* C10H10N2O (P-1): r2SCAN+rVV10 ΔE(VB1–VB2) 0.08 eV
* Ba2SrI6 (barium strontium iodide) (No. 189): r2SCAN+rVV10 ΔE(VB1–VB2) 0.00 eV
* Au3AsS3 (No. 161): DFT-r2SCAN ΔE(VB1–VB2) 0.24 eV
* Sc4Hf3O12 (P-1): DFT-r2SCAN ΔE(VB1–VB2) 0.00 eV